First-principles data

| formula | symmetry | system | method | result |
|---|---|---|---|---|
| rhombohedral Cd₅Zn₃S₆Te₂ | R3m | neutral vacant tellurium site (site 1 of 2), simulation box of 48 atoms | r2SCAN+D3(BJ) | calculated HOMO-LUMO gap 0.000 eV |
| orthorhombic TiRu₆Si₅ | Cmmm | - | r2SCAN | calculated band gap 0.00 eV |